decomposition of adsorbed CCC(C)O to adsorbed CCO and adsorbed C2 on the Mo(110) surface was studied in harmonic transition-state theory on rev-vdW-DF2 (remark: this method missed its lab check on barriers), where its base-10 logarithm of the forward reaction rate constant in s⁻¹ at 200 °C equals 9.1, its base-10 logarithm of the forward reaction rate constant in s⁻¹ at 300 °C equals 10.0, its base-10 logarithm of the forward reaction rate constant in s⁻¹ at 400 °C equals 10.6 and its log10 of the reverse reaction rate per site in s⁻¹ at unit coverages and 300 °C equals 2.0.